Calculated properties

- Sr2HgSn (Fm-3m): r2SCAN+rVV10 −ΔE_rxn for N2 uptake 1.20 eV per molecule